According to HSE06 on r2SCAN+rVV10 geometries, a free-standing (110) film of 6 cation layers cut from tetragonal (P42/nmc) HfO2 (indexed on a 3.6 × 3.6 × 5.2 Å cell, with 1 × (O replaced by 2 F) on each face per 26 Å² cell) (remark: this method missed its lab check; it may have no barrier to the lower form; only metastable; the k-mesh can miss a band edge) has an ionization energy from the bulk VBM at the surface with the higher vacuum level of 9.50 eV and an ionisation energy from the bulk band edge (face with the lower vacuum level) of 9.36 eV.